Computed values

* Si, Zn_Si center, charge -1, spin 1/2, about Cs symmetry, nucleus: Si with 4 Si at 2.35 to 2.36 Å, 3.8 Å from the atom with the most spin: DD-PBE0 on HSE06 geometries spin-up minus spin-down electron count in the atom's Voronoi cell 0.029 electrons